* Hf2Ni2Si3 (space group P21/m): r2SCAN+SOC N(E) within ~0.4 eV of E_F 0.389 states/eV per atom
* Co2AgAl4 (space group R3m), Mn replacing Co (3-fold site), substitution level 1/8: PBEsol N(E) within ~0.4 eV of E_F 0.632 states/eV per atom, electron spin polarization in an energy window around E_F -7.83 %, max. atomic spin moment m_s 3.134 μB
* Sc8As3Se4 (space group C2/m): HSEsol N(E) within ~0.4 eV of E_F 0.368 states/eV per atom
* Mg5Ag4Cu (space group P4/mmm), Ni replacing Ag (8-fold site), substitution level 1/16: PBEsol N(E) within ~0.4 eV of E_F 0.292 states/eV per atom
* Nb3Ir (space group Pm-3n), Ag substituting for Ir, 1 in 8: HSE06 N(E) within ~0.4 eV of E_F 0.584 states/eV per atom
* ScTiHf2Pd12 (space group I4/mmm): r²SCAN N(E) within ~0.4 eV of E_F 0.149 states/eV per atom, ΔE_mix vs. P4/mmm ScHfPd6 and P4/mmm TiHfPd6 -11.91 meV per atom
* HfZrCS (space group P-6m2), F replacing S (next to 6 Hf), substitution level 1/8: r²SCAN N(E) within ~0.4 eV of E_F 0.276 states/eV per atom
* VPd3 (space group Pm-3m), Mn replacing vanadium, substitution level 1/8: r²SCAN N(E) within ~0.4 eV of E_F 0.926 states/eV per atom, electron spin polarization in an energy window around E_F 54.72 %, total spin magnetic moment of the cell 14.65 μB, max. atomic spin moment m_s 4.228 μB
* Ti2ZnN (space group P63/mmc), F substituting for N, 1 in 8: HSEsol N(E) within ~0.4 eV of E_F 0.363 states/eV per atom
* Sn3Ge11 (space group R3m): rSCAN N(E) within ~0.4 eV of E_F 0.046 states/eV per atom
* La6YS8 (space group I4/mmm), neutral missing S atom (6-fold site), 30-site supercell: r²SCAN N(E) within ~0.4 eV of E_F 0.433 states/eV per atom
* KCr4O8 (space group I4/m), neutral O vacancy (site 1 of 2), 26-atom cell: SOGGA N(E) within ~0.4 eV of E_F 0.371 states/eV per atom, electron spin polarization in an energy window around E_F 98.97 %, total spin magnetic moment of the cell 20 μB, max. atomic spin moment m_s 2.503 μB
* Ca4Zn3Sn (space group R-3m), Ga replacing Zn (8-fold site), substitution level 1/12: PBEsol N(E) within ~0.4 eV of E_F 0.559 states/eV per atom
* Nb3TeSe (space group Fmm2): TM (remark: doubtful: the average over energy may be far from the value at the Fermi level itself, and can even change the other way) N(E) within ~0.4 eV of E_F 0.562 states/eV per atom
* La2TiIr3Si4 (space group C222), In substituting for Si (site 2 of 3), 1 in 12: PBEsol N(E) within ~0.4 eV of E_F 0.653 states/eV per atom
* Pb4S7O (space group R3): r²SCAN N(E) within ~0.4 eV of E_F 0.449 states/eV per atom
* PtCu3Al (space group R3m): r²SCAN N(E) within ~0.4 eV of E_F 0.376 states/eV per atom
* BaScAu (space group P4/nmm): OFR2 N(E) within ~0.4 eV of E_F 1.301 states/eV per atom
* FeCoSi (space group P-62m), Ni replacing Co, substitution level 1/9: PBEsol N(E) within ~0.4 eV of E_F 0.878 states/eV per atom, electron spin polarization in an energy window around E_F -50.82 %, total spin magnetic moment of the cell 23.58 μB, max. atomic spin moment m_s 2.215 μB
* MgSn5 (space group P-62m), neutral Sn antisite on the Mg site, 36-site supercell: LDA (remark: doubtful) N(E) within ~0.4 eV of E_F 0.494 states/eV per atom
* CoPdZrSi2 (space group F222): PBEsol N(E) within ~0.4 eV of E_F 0.624 states/eV per atom, polycrystalline shear modulus in the Voigt-Reuss-Hill approximation 89.18 GPa, Young's modulus (Voigt–Reuss–Hill average) 230.9 GPa, ΔE_mix vs. I4/mmm Co2ZrSi2 and I4/mmm Pd2ZrSi2 59.01 meV per atom, Poisson's ratio (Hill) 0.295, polycrystalline longitudinal sound velocity 6.497 km/s
* AlFe19Si12 (space group Amm2): r²SCAN N(E) within ~0.4 eV of E_F 0.623 states/eV per atom, electron spin polarization in an energy window around E_F -55.39 %, max. atomic spin moment m_s 2.311 μB
* YRuZn2 (space group I4/mmm): PBEsol N(E) within ~0.4 eV of E_F 0.368 states/eV per atom
* Zr4NiCu (space group P4/mcc): HISS+SOC N(E) within ~0.4 eV of E_F 0.822 states/eV per atom
* TaNb2Si6 (space group C222): MS1 N(E) within ~0.4 eV of E_F 0.305 states/eV per atom
* TaW3S7Se (space group Cm): GFN1-xTB (tight binding) N(E) within ~0.4 eV of E_F 0.397 states/eV per atom
* γ′-TaCo3: r2SCAN+rVV10 N(E) within ~0.4 eV of E_F 0.818 states/eV per atom
* MgPt4Pd4 (space group I4/mmm): BLYP N(E) within ~0.4 eV of E_F 1.006 states/eV per atom
* Hf2NiCu3Al2 (space group P3m1): r²SCAN N(E) within ~0.4 eV of E_F 0.396 states/eV per atom
* TaW3S8 (space group Imm2), neutral missing W atom (site 2 of 2), 24-site supercell: HSE06+D3(BJ) N(E) within ~0.4 eV of E_F 0.167 states/eV per atom
* HfNbWC3 (space group P3m1), Sc replacing Hf, substitution level 1/4: r²SCAN N(E) within ~0.4 eV of E_F 0.261 states/eV per atom
* CaCu11Si (space group P-1), neutral H interstitial, 26-atom cell: HSE06 N(E) within ~0.4 eV of E_F 0.232 states/eV per atom